Computed values

Calculations on the reaction CoCl2(NH3)* → CoCl2(NH3)(g) at the added Co atom (originally bonded to 3 Co) on Co(0001) with an adatom (1.31 nm² cell) with RPBE//r2SCAN+rVV10 (remark: not checked against measurements; a state may be metastable) yield a desorption energy of the etch product of 1.43 eV. Calculations on the reaction [CH3O3S]* + MoO2Cl2 → Cl* + [CH3O3S]MoO2Cl at a full inhibitor layer of methanesulfonic acid (bound by MeSO3H + OH* → CH3SO3* + H2O; 3.4 per nm²) on amorphous SiO2 film surface with an areal OH density of 4.1/nm² (1.45 nm² cell, gas at 10 Pa) with transition-state theory on optB88-vdW//r2SCAN+rVV10 (remark: not checked against measurements; one patch of a glass that a learned potential made; the slab has a lower form; with estimated vibrations) yield a log10 of the rate constant of desorption of the gaseous product in s⁻¹ (400 °C) of 13.1. Calculations on the reaction PH3 → PH2* + H* (opening one of the surface's Si-Si bonds) on H-passivated Si(100)-2×1 with each dimer atom bonded to one H (1.18 nm² cell) with optB88-vdW//r2SCAN+rVV10 (remark: r2SCAN+rVV10 missed its lab check on barriers) yield an activation barrier (from the adsorbed state) of 1.47 eV and a transition-state energy (relative to the separated reactants) of 1.21 eV. Calculations on a free-standing (101) film of 5 cation layers cut from tetragonal (P42/nmc) ZrO2 (indexed on a 3.6 × 3.6 × 5.2 Å cell, with 1 HF taken up on each face per 45 Å² cell) with r2SCAN+rVV10 (remark: not checked against measurements) yield a mean bond length of F bound to 1 cation (at the surface) of 1.95 Å, a mean Bader charge of F bound to 1 cation (at the surface) of -0.73 e, a mean bond length of O bound to 3 cations (at the surface) of 2.17 Å, a mean Bader charge of O bound to 3 cations (at the surface) of -1.34 e, a mean bond length of O bound to 4 cations (at the surface) of 2.22 Å and a mean Bader charge of O bound to 4 cations (at the surface) of -1.34 e.